Simulation summary

Crystal	Space group	System	Functional	Volume per atom [Å3/atom]
ScBa2TaO6	P4/mmm, tetragonal	P4/mmm order with 33% unlike pairs	PBEsol	13.8